Within r2SCAN+rVV10, trigonal Ag2F(10-10) on hexagonal MoN(10-10) is found to have a work of separation of 2.80 J/m2, a closest atomic contact across the interface of 2.13 Å and a contact potential difference Φ(Ag2F) − Φ(MoN) of 0.644 eV.